Relaxed structures from a DFT study of interstitial O near the interface of amorphous HfO2 on monolayer WS2

They can include metastable forms and reference structures, such as a clean host or a free molecule. Learned potentials proposed many of the starting structures, and made any amorphous part.

A periodic cell (H8Hf46O97S32W16, charge -2), relaxed in HSE06+D3(BJ):
199
Lattice="12.6808 0 0 0 10.9819 0 0 0 19.6542" pbc="T T T"
S 12.511 9.927 1.45
S 1.407 1.698 1.49
S 4.562 1.7 1.516
S 7.719 1.693 1.504
S 10.909 1.704 1.494
S 2.988 4.439 1.537
S 6.147 4.426 1.53
S 9.323 4.41 1.525
S 12.497 4.421 1.505
S 10.906 7.147 1.476
S 1.408 7.167 1.5
S 4.556 7.192 1.54
S 7.717 7.162 1.501
S 2.997 9.935 1.498
S 6.139 9.938 1.517
S 9.315 9.945 1.482
W 9.321 0.781 3.034
W 12.496 0.768 3.021
W 9.315 6.258 3.044
W 12.496 6.258 3.044
W 1.4 9.009 3.026
W 7.728 9.004 3.034
W 10.921 9.001 2.992
W 2.973 0.782 3.057
W 6.146 0.775 3.067
W 1.395 3.513 3.067
W 4.567 3.517 3.081
W 7.732 3.514 3.069
W 10.916 3.513 3.07
W 2.983 6.269 3.081
W 6.145 6.264 3.074
W 4.568 9.019 3.074
S 9.338 9.903 4.534
S 12.492 9.91 4.545
S 1.369 1.675 4.593
S 4.557 1.681 4.623
S 7.742 1.677 4.614
S 10.908 1.661 4.594
S 2.979 4.431 4.631
S 6.154 4.437 4.625
S 9.325 4.436 4.616
S 12.496 4.44 4.618
S 1.387 7.192 4.604
S 4.569 7.192 4.633
S 7.741 7.188 4.604
S 10.9 7.191 4.566
S 2.965 9.932 4.603
S 6.165 9.922 4.616
H 9.451 10.168 6.696
O 2.475 1.616 7.128
O 12.375 2.416 7.246
H 8.847 3.28 7.19
H 11.193 7.025 7.205
O 12.166 10.372 7.333
H 6.391 5.281 7.419
O 12.122 7.122 7.426
O 9.473 10.768 7.443
O 6.811 6.145 7.53
O 3.68 6.446 7.547
O 4.551 9.356 7.511
O 5.365 3.701 7.744
O 1.667 4.413 7.714
Hf 11.261 0.987 7.928
O 2.004 9.397 7.883
Hf 3.289 0.074 8.015
O 8.706 2.864 8.046
O 5.254 0.864 8.099
Hf 3.657 4.612 8.242
O 11.066 4.675 8.442
Hf 0.065 8.893 8.428
Hf 1.291 2.415 8.513
O 7.548 8.82 8.509
Hf 0.17 5.465 8.615
Hf 6.583 2.425 8.677
Hf 3.395 8.007 8.686
Hf 5.931 10.008 8.903
O 1.385 7.198 9.07
O 7.428 0.521 9.29
Hf 7.218 6.848 9.296
O 9.178 6.306 9.363
O 10.724 8.762 9.383
Hf 9.045 9.982 9.413
O 12.548 1.222 9.523
O 10.138 0.714 9.565
O 2.237 0.793 9.59
O 3.085 3.123 9.566
O 5.319 7.712 9.642
Hf 9.538 4.287 9.654
O 7.391 4.403 9.656
O 3.983 10.055 9.755
O 0.746 4.053 10.14
O 3.629 5.461 10.113
O 0.544 9.457 10.325
O 12.165 6.382 10.391
O 5.921 2.411 10.544
O 11.026 3.182 10.727
O 8.489 8.409 10.847
Hf 10.225 7.288 10.89
O 3.067 7.969 10.899
O 6.138 10.168 10.963
Hf 0.979 0.398 11.095
O 8.482 2.583 11.07
O 6.595 6.134 11.247
Hf 0.969 7.652 11.183
Hf 2.656 3.919 11.327
Hf 10.252 1.505 11.38
O 10.182 5.318 11.449
Hf 4.64 6.621 11.412
O 8.816 10.812 11.4
Hf 7.024 0.927 11.5
Hf 6.816 4.054 11.604
Hf 12.083 4.631 11.723
Hf 4.134 9.893 11.715
O 1.421 5.521 11.992
O 1.675 2.182 12.079
O 11.64 8.099 12.127
O 4.81 4.371 12.222
O 11.939 0.632 12.281
O 2.187 10.252 12.354
O 5.202 8.379 12.523
Hf 8.189 9.22 12.73
O 4.755 0.499 12.775
O 6.779 2.397 13.104
O 8.157 4.599 13.12
O 9.213 7.343 13.053
O 1.489 7.858 13.067
O 3.706 6.43 13.311
O 9.733 1.629 13.371
O 12.24 3.519 13.42
O 7.243 10.855 13.366
O 9.907 9.716 13.544
O 2.678 3.96 13.603
O 12.144 6.076 13.714
Hf 1.715 6.024 14.045
Hf 11.006 7.894 14.038
Hf 1.266 2.514 14.117
Hf 11.083 0.259 14.175
Hf 8.478 2.948 14.337
O 5.979 5.877 14.283
Hf 1.603 9.435 14.317
Hf 5.827 0.837 14.404
Hf 4.533 4.436 14.392
Hf 8.024 6.232 14.437
Hf 4.992 7.676 14.389
O 7.122 8.251 14.443
O 12.243 9.531 14.527
O 1.718 0.495 14.642
O 3.518 9.036 14.854
O 4.695 2.456 15.082
Hf 11.514 4.726 15.237
O 9.972 6.151 15.193
O 0.884 4.489 15.348
O 12.409 1.652 15.365
O 1.318 7.497 15.397
O 10.149 3.207 15.512
O 7.428 1.747 15.59
O 7.825 4.497 15.588
O 3.322 5.648 15.564
O 5.63 10.248 15.672
O 10.12 0.478 15.875
O 9.949 8.678 15.948
O 2.227 2.537 16.102
O 5.175 7.74 16.416
O 11.971 6.432 16.519
O 5.255 4.418 16.646
O 7.804 6.925 16.551
Hf 6.992 8.871 16.579
O 1.622 9.626 16.64
Hf 1.251 0.665 16.705
Hf 3.827 9.453 16.863
Hf 11.187 2.012 17.059
Hf 4.209 2.419 17.078
O 11.801 3.991 17.206
Hf 10.172 7.079 17.157
O 3.305 0.484 17.296
Hf 1.198 3.912 17.303
Hf 0.819 7.662 17.272
O 8.022 10.438 17.255
O 12.039 0.069 17.448
Hf 7.162 5.022 17.368
Hf 10.236 10.126 17.423
Hf 7.698 1.497 17.535
Hf 3.752 5.894 17.492
O 3.006 7.846 17.831
O 5.753 1.518 17.941
O 1.61 5.839 17.908
O 0.541 2.137 18.021
O 11.652 8.41 17.97
O 3.208 3.899 18.087
O 9.706 1.228 18.235
O 7.77 3.382 18.187
O 9.147 5.608 18.249
O 5.576 9.404 18.164
O 9.073 8.471 18.391
H 5.767 10.28 18.52
H 9.526 4.813 18.627
O 5.611 6.037 18.567
H 5.76 6.868 19.025
H 9.006 8.263 19.322

A periodic cell (H8Hf46O97S32W16, charge +2), relaxed in HSE06+D3(BJ):
199
Lattice="12.6808 0 0 0 10.9819 0 0 0 19.6542" pbc="T T T"
S 1.325 1.523 1.539
S 4.486 1.529 1.545
S 7.647 1.531 1.524
S 10.842 1.529 1.541
S 6.068 4.266 1.539
S 9.249 4.254 1.536
S 12.425 4.252 1.537
S 1.332 7.003 1.536
S 7.648 7.006 1.515
S 10.838 6.994 1.505
S 2.918 9.763 1.528
S 6.065 9.771 1.548
S 9.247 9.779 1.521
S 12.44 9.768 1.501
S 2.906 4.261 1.564
S 4.479 7.019 1.561
W 10.851 8.838 3.032
W 2.901 0.606 3.09
W 6.07 0.617 3.088
W 9.237 0.617 3.06
W 12.427 0.599 3.08
W 1.319 3.344 3.103
W 4.496 3.351 3.099
W 7.657 3.356 3.075
W 10.832 3.356 3.088
W 2.905 6.091 3.1
W 6.073 6.1 3.083
W 9.238 6.101 3.056
W 12.42 6.09 3.069
W 1.327 8.843 3.069
W 4.491 8.848 3.095
W 7.656 8.84 3.057
S 1.318 1.507 4.633
S 4.489 1.52 4.641
S 7.663 1.528 4.624
S 10.812 1.508 4.613
S 2.911 4.263 4.644
S 6.086 4.274 4.631
S 9.241 4.282 4.623
S 12.411 4.275 4.63
S 1.314 7.008 4.625
S 4.498 7.011 4.637
S 7.668 7.021 4.612
S 10.822 7.016 4.583
S 9.262 9.739 4.559
S 12.42 9.739 4.586
S 2.899 9.769 4.616
S 6.093 9.76 4.628
H 9.007 10.059 6.739
O 2.005 10.787 7.079
O 11.982 2.497 7.224
H 9.005 3.419 7.197
H 10.996 7.237 7.227
O 11.731 10.586 7.213
O 2.631 2.533 7.33
H 6.29 5.441 7.443
O 11.924 7.419 7.397
O 9.034 10.777 7.372
O 6.803 6.262 7.521
Hf 10.62 1.159 7.581
O 1.489 4.84 7.64
O 1.735 9.519 7.591
O 3.64 6.491 7.686
O 5.376 3.87 7.825
O 8.906 2.771 7.907
O 4.139 9.886 8.091
O 5.27 1.13 8.202
Hf 0.87 2.938 8.295
Hf 3.545 4.53 8.271
O 11.031 4.923 8.403
Hf 12.428 9.216 8.387
Hf 3.233 0.934 8.459
O 7.521 8.935 8.543
Hf 0.082 5.859 8.646
Hf 3.237 8.143 8.61
Hf 6.677 2.627 8.691
Hf 5.938 10.185 8.873
O 1.214 7.617 9.003
O 7.492 0.631 9.311
O 1.073 1.23 9.261
Hf 7.197 6.963 9.283
O 10.647 8.801 9.418
O 10.447 0.677 9.468
O 9.134 6.416 9.477
O 5.271 7.975 9.541
Hf 9.032 10.029 9.468
O 7.511 4.411 9.596
O 3.139 2.987 9.69
Hf 9.634 4.387 9.7
O 0.586 4.227 9.902
O 3.66 5.411 10.189
O 0.389 9.785 10.233
O 3.112 0.203 10.367
O 5.987 2.526 10.537
O 12.26 6.556 10.548
O 11.135 3.155 10.632
O 3.021 8.231 10.708
O 5.726 10.555 10.784
O 8.449 8.505 10.905
O 8.564 2.629 11.027
Hf 10.22 7.318 11.011
Hf 1.142 0.545 11.149
O 6.458 6.167 11.109
Hf 0.865 8.078 11.192
Hf 4.567 6.897 11.266
Hf 7.096 1.028 11.448
Hf 10.31 1.537 11.37
O 10.293 5.319 11.421
O 8.873 10.897 11.364
Hf 3.022 3.873 11.528
Hf 6.86 4.127 11.61
Hf 12.245 4.633 11.707
Hf 3.989 10.156 11.877
O 1.543 5.233 12.047
O 1.783 2.242 12.137
O 12.031 0.721 12.222
O 11.633 8.31 12.154
O 4.933 4.164 12.358
O 1.957 10.118 12.406
O 5.157 8.539 12.465
Hf 8.275 9.261 12.813
O 9.303 7.357 13.031
O 1.523 7.79 13.017
O 4.488 0.573 13.091
O 6.881 2.374 13.071
O 8.211 4.636 13.085
O 3.774 6.457 13.14
O 7.083 10.805 13.17
O 9.809 1.658 13.336
O 12.298 3.513 13.415
O 12.184 6.093 13.647
O 9.948 9.794 13.599
O 2.848 3.913 13.743
Hf 1.821 5.996 13.997
Hf 11.079 7.905 14.1
Hf 11.191 0.323 14.175
Hf 1.345 2.533 14.175
O 6.045 5.912 14.236
Hf 8.553 2.975 14.337
Hf 5.022 7.686 14.313
Hf 8.075 6.248 14.446
O 7.186 8.275 14.403
Hf 1.61 9.38 14.376
Hf 5.895 0.853 14.455
Hf 4.679 4.412 14.504
O 12.267 9.548 14.573
O 1.723 0.471 14.67
O 3.571 9.057 14.818
O 4.829 2.452 15.204
Hf 11.586 4.729 15.191
O 10.016 6.131 15.177
O 0.965 4.496 15.336
O 12.467 1.695 15.393
O 1.375 7.479 15.365
O 10.203 3.224 15.502
O 3.457 5.774 15.496
O 7.536 1.73 15.567
O 7.829 4.5 15.564
O 5.715 10.278 15.696
O 10.206 0.495 15.861
O 10.005 8.656 15.928
O 2.286 2.518 16.143
O 12.023 6.478 16.429
O 5.237 7.77 16.353
O 7.86 6.925 16.53
Hf 7.049 8.872 16.58
O 1.674 9.607 16.641
Hf 1.3 0.655 16.731
O 5.308 4.473 16.659
Hf 3.892 9.443 16.844
Hf 11.246 2.034 17.075
Hf 4.252 2.374 17.151
O 11.857 4.025 17.186
Hf 10.228 7.061 17.15
Hf 0.87 7.658 17.25
O 8.098 10.443 17.227
O 3.354 0.466 17.341
Hf 1.249 3.917 17.309
Hf 7.215 5.041 17.373
Hf 10.296 10.125 17.394
O 12.095 0.071 17.464
Hf 7.769 1.498 17.531
Hf 3.818 5.918 17.468
O 3.081 7.851 17.826
O 1.663 5.85 17.883
O 5.83 1.502 17.987
O 0.576 2.154 18.047
O 11.701 8.38 17.978
O 3.272 3.922 18.092
O 9.759 1.229 18.243
O 7.823 3.391 18.178
O 5.646 9.387 18.166
O 9.199 5.613 18.272
O 9.116 8.468 18.367
H 5.83 10.278 18.493
H 9.576 4.785 18.577
O 5.673 6.099 18.569
H 5.825 6.984 18.91
H 9.087 8.247 19.296

A periodic cell (H8Hf46O96S32W16), relaxed in r2SCAN+rVV10:
198
Lattice="12.6808 0 0 0 10.9819 0 0 0 19.6542" pbc="T T T"
S 1.351 1.535 1.488
S 4.5 1.543 1.492
S 7.677 1.533 1.465
S 10.868 1.54 1.482
S 2.928 4.28 1.519
S 6.093 4.268 1.488
S 9.282 4.262 1.486
S 12.454 4.268 1.484
S 1.357 7.02 1.482
S 4.502 7.035 1.501
S 7.679 7.023 1.469
S 10.865 7.008 1.46
S 2.939 9.78 1.485
S 6.094 9.782 1.504
S 9.277 9.782 1.469
S 12.459 9.774 1.455
W 6.095 0.626 3.049
W 9.271 0.624 3.027
W 12.442 0.61 3.041
W 7.689 3.36 3.038
W 6.101 6.111 3.041
W 9.271 6.107 3.027
W 12.45 6.105 3.04
W 10.874 8.849 3.012
W 1.351 8.852 3.037
W 7.685 8.855 3.036
W 2.925 0.623 3.061
W 1.344 3.358 3.07
W 4.515 3.362 3.068
W 10.867 3.361 3.056
W 2.933 6.112 3.069
W 4.516 8.862 3.06
S 1.322 1.517 4.612
S 4.513 1.532 4.629
S 7.687 1.524 4.595
S 10.841 1.518 4.611
S 2.935 4.28 4.642
S 6.112 4.287 4.61
S 9.277 4.289 4.601
S 12.44 4.288 4.622
S 1.343 7.028 4.618
S 4.529 7.03 4.618
S 7.691 7.028 4.596
S 10.85 7.025 4.577
S 2.923 9.77 4.62
S 6.111 9.776 4.621
S 9.287 9.758 4.569
S 12.447 9.753 4.588
H 7.598 3.415 6.509
H 9.117 10.371 6.765
H 11.354 7.391 6.928
O 2.439 1.848 7.221
O 12.057 2.512 7.27
O 7.947 3.105 7.354
O 12.17 7.499 7.436
O 11.752 10.631 7.41
O 9.059 0.027 7.49
H 6.777 5.531 7.457
O 3.526 6.571 7.47
O 1.432 4.688 7.64
O 5.172 3.913 7.792
O 7.577 5.945 7.821
Hf 10.677 1.294 7.886
O 10.832 5.186 7.903
O 4.246 9.602 7.899
O 1.835 9.55 7.993
O 5.012 0.992 8.196
Hf 3.45 4.739 8.225
Hf 2.976 0.312 8.322
Hf 1.016 2.735 8.311
O 7.584 8.976 8.469
Hf 12.563 9.268 8.466
Hf 9.119 4.473 8.612
Hf 12.605 5.68 8.604
Hf 6.291 2.564 8.715
Hf 3.196 8.016 8.7
Hf 5.969 10.205 8.687
O 9.834 2.694 9.196
O 1.246 7.245 9.213
O 7.348 0.734 9.341
O 0.981 0.969 9.292
Hf 7.3 7.157 9.493
O 5.334 7.678 9.46
O 10.6 8.697 9.482
Hf 9.069 10.078 9.506
O 2.817 3.19 9.552
O 10.628 0.431 9.716
O 7.399 4.018 9.734
O 0.166 3.974 9.847
O 9.123 6.082 9.907
O 3.607 5.556 10.05
O 3.134 0.062 10.326
O 0.469 9.558 10.417
O 11.972 6.295 10.561
O 5.704 10.241 10.606
O 5.661 2.455 10.686
O 3.126 8.186 10.82
O 8.378 8.461 10.853
Hf 10.222 7.381 10.996
Hf 1.117 0.435 11.218
O 6.647 6.197 11.183
Hf 0.836 7.771 11.22
Hf 10.063 1.779 11.261
Hf 4.681 6.72 11.336
O 8.681 10.865 11.327
Hf 3.053 3.83 11.435
Hf 6.718 0.887 11.468
O 10.592 3.648 11.56
Hf 6.846 4.117 11.661
O 8.119 2.394 11.757
Hf 12.296 4.516 11.784
Hf 4.005 9.979 11.818
O 1.655 5.216 11.976
O 12.012 0.823 12.117
O 1.92 2.162 12.121
O 4.855 4.585 12.091
O 11.684 8.214 12.145
O 5.344 8.483 12.458
O 2.092 10.152 12.527
O 4.907 0.532 12.777
Hf 8.268 9.306 12.822
O 8.335 4.688 13.002
O 9.322 7.338 12.97
O 1.452 7.712 13.074
O 3.765 6.64 13.171
O 9.855 1.555 13.322
O 7.283 10.978 13.322
O 11.975 5.929 13.391
O 6.373 2.928 13.523
O 12.533 3.412 13.481
O 10.016 9.731 13.505
O 3.05 3.834 13.724
Hf 11.248 0.308 14.046
Hf 2.048 5.945 14.034
Hf 8.536 2.919 14.129
Hf 11.12 7.836 14.112
Hf 1.514 2.47 14.208
O 6.082 5.865 14.191
Hf 5.1 7.668 14.339
Hf 8.111 6.208 14.382
O 7.246 8.289 14.432
Hf 1.678 9.33 14.403
Hf 4.941 4.151 14.506
Hf 5.904 0.811 14.571
O 12.328 9.488 14.551
O 1.849 0.437 14.731
O 3.673 9.103 14.815
Hf 11.623 4.667 15.056
O 10.017 6.043 15.139
O 4.632 2.195 15.307
O 1.052 4.536 15.322
O 12.531 1.622 15.362
O 10.222 3.191 15.35
O 1.65 7.41 15.389
O 7.559 1.699 15.515
O 7.875 4.429 15.478
O 3.627 5.686 15.471
O 10.273 0.435 15.774
O 5.75 10.242 15.763
O 9.944 8.615 15.861
O 12.047 6.714 16.031
O 2.267 2.497 16.224
O 5.303 7.726 16.373
O 7.902 6.83 16.483
O 5.393 4.262 16.616
Hf 7.154 8.781 16.629
O 1.695 9.568 16.644
Hf 1.291 0.627 16.764
Hf 3.96 9.424 16.878
Hf 11.235 2.036 16.967
O 11.832 4.115 17.076
Hf 10.238 7.002 17.061
Hf 0.882 7.661 17.193
O 8.138 10.439 17.161
Hf 4.237 2.328 17.258
Hf 1.231 3.935 17.304
Hf 7.289 4.947 17.298
Hf 10.299 10.111 17.32
O 12.11 0.017 17.445
O 3.341 0.417 17.444
Hf 3.859 5.91 17.426
Hf 7.79 1.469 17.486
O 1.607 5.877 17.835
O 3.143 7.818 17.822
O 11.672 8.272 17.933
O 5.867 1.469 18
O 0.467 2.186 18.009
O 9.794 1.194 18.144
O 7.941 3.339 18.138
O 3.266 3.969 18.081
O 9.244 5.578 18.219
O 9.014 8.407 18.225
O 5.722 9.306 18.188
O 5.727 5.977 18.47
H 9.623 4.787 18.618
H 5.923 10.161 18.596
H 5.889 6.797 18.953
H 8.906 8.176 19.154

A periodic cell (H16Hf92O193S64W32, charge +1, net moment 1 μB), relaxed in HSE06+D3(BJ):
397
Lattice="12.6809 10.9819 0 -12.6808 10.9819 0 0 0 19.6542" pbc="T T T"
S 1.297 1.44 1.521
S -3.453 4.168 1.515
S -0.285 4.173 1.512
S 2.875 4.182 1.534
S -5.056 6.928 1.499
S -1.874 6.916 1.488
S 1.299 6.927 1.5
S 4.448 6.943 1.532
S 7.622 6.924 1.495
S -9.79 9.688 1.502
S -6.636 9.689 1.528
S -3.462 9.698 1.52
S -0.279 9.687 1.486
S 2.886 9.689 1.508
S 6.037 9.685 1.525
S 9.22 9.69 1.505
S -8.225 12.427 1.524
S -5.057 12.422 1.514
S -1.871 12.428 1.54
S 1.292 12.419 1.523
S 4.448 12.424 1.52
S 7.619 12.421 1.498
S 10.817 12.425 1.527
S -3.454 15.147 1.522
S -6.641 15.16 1.518
S -0.286 15.15 1.517
S 2.87 15.156 1.537
S 6.037 15.158 1.511
S -1.873 17.893 1.484
S 1.3 17.903 1.499
S 4.446 17.918 1.528
S -0.274 20.671 1.481
W -3.469 6.011 3.043
W -0.287 6.012 3.049
W -1.86 8.753 3.029
W 1.297 8.758 3.043
W 7.624 8.754 3.044
W 9.207 11.51 3.047
W -3.469 16.995 3.041
W -0.287 16.992 3.049
W -1.858 19.734 3.02
W 1.3 19.738 3.037
W -0.283 0.513 3.068
W -1.872 3.273 3.075
W 1.292 3.268 3.079
W -6.636 6.012 3.057
W 2.875 6.018 3.07
W 6.044 6.017 3.061
W -8.217 8.764 3.065
W -5.056 8.754 3.054
W 4.46 8.768 3.073
W -9.805 11.509 3.073
W -6.639 11.511 3.077
W -3.473 11.514 3.069
W -0.287 11.494 3.071
W 2.871 11.508 3.077
W 6.04 11.509 3.067
W 1.29 14.243 3.086
W 4.461 14.248 3.075
W -8.22 14.253 3.078
W -5.053 14.252 3.063
W -1.871 14.258 3.084
W 7.629 14.25 3.052
W 2.874 16.993 3.071
S 1.287 1.436 4.622
S -3.47 4.19 4.609
S -0.291 4.201 4.617
S 2.882 4.197 4.628
S -5.047 6.927 4.6
S -1.886 6.927 4.578
S 1.292 6.935 4.608
S 4.466 6.934 4.619
S 7.635 6.935 4.598
S -3.453 9.647 4.568
S -0.282 9.647 4.585
S 9.23 9.649 4.554
S -9.804 9.664 4.601
S -6.63 9.671 4.624
S 2.868 9.669 4.616
S 6.056 9.675 4.619
S -8.225 12.423 4.631
S -5.057 12.429 4.624
S -1.888 12.412 4.625
S 1.28 12.406 4.625
S 4.461 12.419 4.627
S 7.627 12.424 4.608
S 10.78 12.401 4.605
S -6.631 15.176 4.617
S -3.47 15.181 4.616
S -0.287 15.185 4.625
S 2.885 15.167 4.631
S 6.054 15.17 4.61
S -1.887 17.912 4.573
S 1.291 17.917 4.606
S 4.468 17.91 4.613
S -0.28 20.628 4.579
H 8.918 10.031 6.716
H -3.656 10.152 6.686
H -1.415 7.491 6.897
H -1.564 18.149 7.047
O -0.77 2.478 7.206
H -3.759 3.368 7.15
O 2.481 12.982 7.239
H -3.651 14.452 7.182
O 11.721 10.578 7.269
O -0.785 10.687 7.261
O -10.809 10.899 7.283
O 2.612 2.626 7.42
H 6.239 5.476 7.434
O -0.579 7.553 7.365
O 9.002 10.729 7.368
O -3.527 10.805 7.378
O -0.61 13.579 7.375
O -0.694 18.377 7.385
O 6.768 6.283 7.543
Hf 10.552 12.122 7.532
H 6.334 16.419 7.47
O 1.427 4.865 7.626
O -5.943 6.307 7.595
O -10.979 9.645 7.585
Hf -1.941 12.198 7.559
O 3.592 6.482 7.698
O 1.636 15.771 7.658
O 3.674 17.664 7.708
O 4.28 9.733 7.83
O 5.324 14.86 7.824
O 8.857 13.732 7.892
O -3.743 13.853 7.936
O -7.321 14.91 7.874
O 1.89 9.755 7.952
O -8.577 10.036 8.172
O -7.365 12.205 8.206
Hf 0.771 2.984 8.26
Hf 3.513 4.557 8.284
Hf 3.07 11.459 8.324
O 5.151 12.028 8.275
Hf 3.618 15.751 8.329
O -1.653 4.917 8.391
Hf -0.04 9.321 8.42
Hf 1.076 13.846 8.357
O -1.637 15.985 8.412
Hf -0.346 20.153 8.415
O -5.147 9.011 8.517
Hf 0.043 5.913 8.6
Hf 3.231 8.146 8.615
O 7.516 8.927 8.557
Hf -9.357 12.133 8.621
Hf 0.139 16.805 8.638
Hf -9.418 8.273 8.695
Hf 6.551 13.55 8.683
Hf -5.956 13.691 8.687
Hf 5.927 10.158 8.871
Hf -6.717 10.274 8.873
O 1.25 18.635 9
O 1.24 7.564 9.086
O 1.091 1.339 9.306
Hf 7.187 6.957 9.296
Hf -5.469 7.078 9.293
O 7.459 11.617 9.302
O -5.165 11.665 9.295
O 1.062 12.106 9.319
O -1.983 8.827 9.436
Hf -3.572 10.061 9.425
O 10.386 11.682 9.444
O -2.065 19.803 9.429
O -3.572 6.408 9.463
Hf 8.987 10.054 9.471
O -2.205 11.711 9.456
O -3.55 17.433 9.488
O 5.256 8 9.564
O -7.395 8.095 9.584
O 2.984 14.209 9.598
O 7.48 15.334 9.592
O -5.162 15.462 9.615
Hf -3.086 4.381 9.666
Hf -3.026 15.406 9.682
O 3.305 2.974 9.78
O 0.616 4.236 9.901
O 0.585 15.255 9.926
O 3.621 5.445 10.209
O 3.705 16.537 10.217
O 0.409 20.794 10.206
O 3.165 11.13 10.336
O 0.415 9.739 10.372
O -9.586 11.253 10.436
O -0.472 6.529 10.527
O -6.647 13.552 10.532
O -0.42 17.592 10.505
O -1.56 3.154 10.594
O 5.928 13.504 10.555
O -1.537 14.191 10.649
O 3.03 8.255 10.74
O 5.775 10.508 10.807
O -6.97 10.649 10.782
O 3.039 19.284 10.772
O -4.236 8.529 10.872
O 8.442 8.527 10.924
Hf -2.467 7.331 10.981
O -4.089 13.647 11.008
Hf -2.469 18.329 11.018
O -6.19 6.22 11.095
O 6.443 6.191 11.13
O 8.538 13.615 11.057
Hf 0.86 7.988 11.209
Hf 1.185 11.512 11.212
Hf -11.562 11.564 11.164
Hf 0.867 19.087 11.198
Hf 4.551 6.921 11.286
Hf -8.054 6.981 11.324
O -3.779 10.919 11.339
Hf -2.34 12.554 11.347
O -2.413 5.311 11.4
O 8.84 10.92 11.367
Hf -5.539 12.052 11.429
Hf 10.272 12.532 11.351
O -2.379 16.344 11.428
Hf 7.052 12.023 11.473
Hf 2.993 14.939 11.497
Hf 3.006 3.926 11.555
Hf -5.821 15.144 11.62
Hf 6.852 15.125 11.587
Hf -0.458 4.632 11.666
Hf -0.435 15.672 11.702
Hf -8.691 10.213 11.912
Hf 4.029 10.162 11.889
O 1.506 5.321 12.042
O 1.556 16.309 12.034
O 1.753 2.295 12.143
O 1.833 13.263 12.13
O -1.041 19.321 12.147
O -0.676 0.744 12.207
O -1.052 8.274 12.155
O -0.619 11.749 12.229
O 4.915 15.228 12.328
O -10.734 10.167 12.428
O -7.757 15.164 12.366
O 5.169 8.543 12.501
O -7.468 8.624 12.49
O 2.056 10.2 12.495
Hf -4.399 9.293 12.788
Hf 8.263 9.285 12.825
O -3.389 7.386 13.011
O 1.533 7.848 13.047
O 4.572 11.605 13.042
O -3.376 18.368 13.039
O 1.506 18.822 13.033
O -4.487 4.672 13.067
O 3.758 6.473 13.148
O -8.208 11.596 13.138
O -5.783 13.39 13.061
O 6.862 13.402 13.076
O -4.457 15.65 13.079
O -5.583 10.846 13.151
O 7.12 10.852 13.221
O 3.783 17.54 13.163
O -2.863 12.671 13.316
O 9.808 12.673 13.331
O -0.392 3.563 13.411
O -0.35 14.544 13.402
O -2.723 9.828 13.567
O 9.953 9.821 13.579
O -0.494 17.118 13.644
O 2.822 3.967 13.742
O -0.485 6.146 13.693
O 2.841 14.971 13.733
Hf 1.793 6.042 14.014
Hf 1.832 17.034 14.009
Hf -1.613 7.938 14.091
Hf -1.606 18.922 14.106
Hf 1.323 2.578 14.182
O 6.044 5.928 14.226
O -6.641 5.973 14.224
Hf -1.483 11.342 14.164
Hf 11.182 11.339 14.167
Hf 1.36 13.564 14.175
Hf 5.009 7.694 14.345
Hf -7.625 7.768 14.345
Hf -4.117 13.989 14.327
Hf 8.545 13.994 14.32
Hf -4.608 6.284 14.43
O -5.471 8.316 14.409
O 7.18 8.295 14.415
Hf 1.617 9.426 14.407
Hf -4.607 17.258 14.447
Hf 1.604 20.405 14.39
Hf 4.666 4.449 14.508
Hf -6.761 11.864 14.46
Hf 5.901 11.869 14.485
Hf 4.68 15.447 14.495
O -0.414 9.585 14.556
O -0.42 20.564 14.577
O -10.975 11.496 14.672
O 1.734 11.503 14.691
O -9.112 9.104 14.828
O 3.572 9.078 14.85
Hf -1.105 4.77 15.208
O -2.665 6.177 15.17
O -7.852 13.466 15.191
O 4.808 13.475 15.184
Hf -1.087 15.754 15.185
O -2.665 17.139 15.173
O 0.956 4.533 15.348
O 0.97 15.532 15.338
O -0.231 1.737 15.382
O 1.352 7.519 15.394
O -0.212 12.728 15.375
O 1.383 18.504 15.38
O -2.488 3.264 15.493
O -4.861 4.534 15.538
O 3.461 5.837 15.495
O -2.465 14.246 15.479
O 3.459 16.795 15.501
O -5.136 12.754 15.564
O 7.534 12.76 15.566
O -4.852 15.504 15.553
O -6.946 10.286 15.669
O 5.707 10.303 15.707
O -2.47 11.517 15.84
O 10.195 11.507 15.844
O -2.696 8.698 15.91
O 9.984 8.683 15.908
O 2.276 2.559 16.137
O 2.282 13.555 16.139
O -7.431 7.809 16.373
O 5.243 7.794 16.375
O -0.665 17.52 16.413
O -0.675 6.498 16.483
O -4.819 6.941 16.51
O 7.861 6.935 16.513
Hf -5.601 8.898 16.617
Hf 7.059 8.888 16.608
O -7.381 15.488 16.635
O 5.309 15.489 16.631
O -11.017 9.649 16.65
O 1.666 9.654 16.658
Hf -11.389 11.678 16.733
Hf 1.302 11.688 16.739
Hf -8.78 9.489 16.855
Hf 3.9 9.488 16.866
Hf -1.445 2.066 17.071
Hf -1.432 13.062 17.063
Hf -8.433 13.4 17.139
Hf 4.248 13.417 17.141
Hf -2.47 18.076 17.146
O -0.832 4.049 17.187
Hf -2.477 7.108 17.15
O -4.579 10.509 17.189
O 8.089 10.493 17.186
O -0.827 15.06 17.172
Hf 1.242 3.954 17.321
Hf 0.852 7.701 17.274
O -9.329 11.489 17.323
O 3.354 11.498 17.333
Hf 1.247 14.953 17.312
Hf 0.855 18.691 17.26
Hf -5.456 5.067 17.363
Hf -2.393 10.175 17.379
Hf 10.276 10.163 17.382
O -0.589 11.103 17.442
O 12.083 11.086 17.439
Hf -5.465 16.048 17.37
Hf 3.815 5.966 17.477
Hf -4.915 12.525 17.537
Hf 7.761 12.517 17.535
Hf 3.821 16.952 17.473
O 3.071 7.892 17.824
O 3.08 18.88 17.817
O 1.659 5.892 17.874
O 1.654 16.889 17.87
O 0.567 2.183 18.036
O -1.03 8.449 17.961
O -6.86 12.521 17.956
O 5.82 12.542 17.959
O 0.566 13.187 18.032
O -1.025 19.406 17.965
O 3.266 3.967 18.068
O 3.268 14.966 18.073
O 5.652 9.414 18.168
O -7.029 9.458 18.152
O 9.754 12.226 18.222
O -2.919 12.254 18.212
O -4.857 14.407 18.173
O 7.848 14.404 18.151
O -3.494 5.65 18.253
O -3.662 8.512 18.299
O 9.032 8.5 18.298
O -3.496 16.627 18.255
O -6.995 6.081 18.541
O 5.677 6.082 18.548
H -6.856 10.341 18.502
H 5.838 10.278 18.555
H -3.123 4.862 18.654
H -3.13 15.843 18.67
H -6.836 6.842 19.104
H 5.836 6.863 19.082
H -3.767 8.383 19.242
H 8.938 8.357 19.24
